ωB97M-V//ωB97X-D3(BJ) run on gaseous HfF3(CO), name: carbonyltrifluorohafnium (remark: not checked against measurements) finished: adiabatic ionization energy = 7.18 eV
r2SCAN meta-GGA run on indium zinc oxide (amorphous, 2 In per 1 Zn), Zn atom (bonded to 4 O; 3.04 Å from the defect) at interstitial H (charge -1; as H on metal; nearest metals Zn at 1.7 Å, In at 1.8 Å, Zn at 3.0 Å, In at 3.2 Å and In at 3.3 Å) (remark: not checked against measurements; a learned potential made the glass; usually not the lowest form at this charge; without the cell's charged background, about 0.2 eV higher per unit of positive charge; with the core hole its sign may differ) finished: initial-state Zn 1s binding-energy shift (relative to its element's mean in the defect-free film) = 0.01 eV, initial-state Zn 1s binding-energy shift (relative to the same atom without the defect) = 0.17 eV